crystal; symmetry; system; theory; remark; formation energy with Fermi level at valence band top (charge +1) [eV]; formation energy with Fermi level at valence band top (charge 0) [eV]; formation energy with Fermi level at valence band top (charge -1) [eV]; formation energy with Fermi level in mid gap [eV]
ordered Ga0.75Al0.25P; P-43m, #215; Sr_Al, atomically ordered alloy, growth limit most favourable to defect formation, strontium and aluminum chemical potentials of -2.39 and -1.25 eV, respectively, measured from the elements; r2SCAN with HSE06 band edges; "not converged with the cell's size; not checked against measurements"; 3.54; 3.65; 4.39; 3.25